First-principles data

WTi2SiC4 (space group Pm), Ge substituting for C (next to 1 Si, 2 Ti and 1 W), 1 in 16 by PET-OMat-S (machine-learned potential) => ΔE_sub 1.93 eV
rhombohedral Na2MnTeO6 (space group R3, No. 146), Cr substitutional on Mn, sublattice concentration 1/4 by GGA-PBEsol => ΔE_sub -0.15 eV
Li2SnGeS4 (space group Cm), Si substituting for Ge, 1 in 4 by GGA-PBEsol => ΔE_sub -1.02 eV
tetragonal V2CrMn (space group P4/mmm, No. 123), Mo substitutional on Mn, sublattice concentration 1/8 by DFT-LDA (remark: doubtful: it includes the strain energy of another functional's geometry) => ΔE_sub 0.77 eV
tetragonal Ti2IrRhCo2Al2 (space group P-4m2, No. 115), Cu substitutional on Co (site 1 of 2), sublattice concentration 1/8 by HSE (remark: doubtful: it includes the strain energy of another functional's geometry) => ΔE_sub 1.17 eV
monoclinic CuAs7PS7Br (space group P2_1/c, No. 14), Se substitutional on Br, sublattice concentration 1/4 by r2SCAN+D4 => ΔE_sub 1.90 eV
tetragonal Sr2IrNi3Sn4 (space group P-4m2, No. 115), Pd substitutional on Ni (4-fold site), sublattice concentration 1/12 by r2SCAN+rVV10 => ΔE_sub -1.01 eV
stannite Cu2CdGeTe4, Ag substitutional on Cu, sublattice concentration 1/8 by HSE (remark: doubtful: it includes the strain energy of another functional's geometry) => ΔE_sub 0.20 eV